Calculated properties

a-In–Ga–Zn–O with cation ratio In:Ga:Zn = 1:2:1, Zn atom (neighbours O at 2.06, 2.10, 2.12 and 2.41 Å; H at 1.55 Å; nearest metal In at 2.88 Å; 1.55 Å from the defect) at interstitial H (charge -1; as H on metal; nearest metals Zn at 1.5 Å, Ga at 2.1 Å, In at 3.3 Å, Zn at 3.4 Å and Ga at 3.5 Å)
functional: DFT (r2SCAN)
remark: such values missed their lab check; a learned potential made the glass; usually not the lowest form at this charge; includes a lasting rearrangement of the glass
⁶⁷Zn quadrupolar coupling constant C_Q: -30.5 MHz
EFG asymmetry parameter η: 0.33

amorphous form of InGaZnO4, Zn atom (bonded to 4 O; 3.78 Å from the defect) at interstitial H (charge -1; as a hydroxyl; nearest metals Ga at 2.4 Å, In at 2.6 Å, Ga at 2.7 Å, Zn at 2.8 Å and In at 3.3 Å)
functional: LAK on r2SCAN geometries
remark: such values missed their lab check; a learned potential made the glass; it may ionize in a larger cell; metals trap two of the electrons, and in HSE06 such forms are almost never as stable as charge +1
⁶⁷Zn quadrupolar coupling constant C_Q: 29.2 MHz

a-In–Ga–Zn–O with cation ratio In:Ga:Zn = 5:1:3, Zn atom (bonded to 4 O; 3.39 Å from the defect) at interstitial H (charge -1; as a hydroxyl; nearest metals Zn at 2.4 Å, Zn at 2.4 Å, In at 2.7 Å, In at 2.7 Å and Ga at 2.7 Å)
functional: LAK on r2SCAN geometries
remark: such values missed their lab check; a learned potential made the glass; it may ionize in a larger cell; metals trap two of the electrons, and in HSE06 such forms are almost never as stable as charge +1
⁶⁷Zn quadrupolar coupling constant C_Q: -18.0 MHz

amorphous In-Zn mixed oxide with a molar In-to-Zn ratio of 1:2, Zn atom (with a share of the trapped electrons; neighbours O at 1.86, 1.87 and 1.95 Å; nearest metal Zn at 3.09 Å; 2.55 Å from the defect) at an O vacancy (charge 0; the missing O was bonded to 1 In and 3 Zn; nearest metals In at 1.3 Å, Zn at 1.7 Å, Zn at 2.4 Å, Zn at 2.6 Å and Zn at 3.5 Å)
functional: LAK on r2SCAN geometries
remark: such values missed their lab check; a learned potential made the glass
⁶⁷Zn quadrupolar coupling constant C_Q: 55.8 MHz
EFG asymmetry parameter η: 0.25

amorphous In-Zn oxide (In:Zn = 1:5), Zn atom (bonded to 4 O; 2.90 Å from the defect) at interstitial H (charge -1; as H on metal; nearest metals Zn at 1.6 Å, Zn at 1.9 Å, Zn at 2.4 Å, Zn at 2.4 Å and Zn at 2.9 Å)
functional: LAK on r2SCAN geometries
remark: such values missed their lab check; a learned potential made the glass; usually not the lowest form at this charge
⁶⁷Zn quadrupolar coupling constant C_Q: -17.5 MHz

a-In–Ga–Zn–O with cation ratio In:Ga:Zn = 1:3:6, Zn atom (bonded to 3 O and 1 H; to 4 O without the defect; 2.15 Å from the defect) at an O vacancy holding two H (charge +2; as one H on metal and a hydroxyl; the missing O was bonded to 1 In, 1 Ga and 2 Zn; nearest metals Ga at 1.9 Å, Zn at 2.0 Å, Zn at 2.2 Å, In at 3.1 Å and Ga at 3.5 Å)
functional: HSE06 on r2SCAN geometries
remark: such values missed their lab check; a learned potential made the glass
⁶⁷Zn quadrupolar coupling constant C_Q: 45.6 MHz

amorphous In-Zn mixed oxide with a molar In-to-Zn ratio of 1:3, Zn atom (bonded to 3 O; to 4 O without the defect; 2.52 Å from the defect) at an O vacancy (charge +2; the missing O was bonded to 4 Zn; nearest metals Zn at 2.4 Å, Zn at 2.5 Å, Zn at 2.6 Å, Zn at 2.6 Å and Zn at 3.3 Å)
functional: LAK on r2SCAN geometries
remark: such values missed their lab check; a learned potential made the glass; includes a lasting rearrangement of the glass
⁶⁷Zn quadrupolar coupling constant C_Q: 54.9 MHz

a-In–Ga–Zn–O with cation ratio In:Ga:Zn = 2:1:2, Zn atom (bonded to 4 O; to 5 O without the defect; 2.30 Å from the defect) at an O vacancy holding two H (charge +2; as one H on metal and a hydroxyl; the missing O was bonded to 3 In and 1 Ga; nearest metals Ga at 1.8 Å, In at 2.3 Å, In at 2.5 Å, In at 2.5 Å and Ga at 3.6 Å)
functional: LAK on r2SCAN geometries
remark: such values missed their lab check; a learned potential made the glass
⁶⁷Zn quadrupolar coupling constant C_Q: -11.6 MHz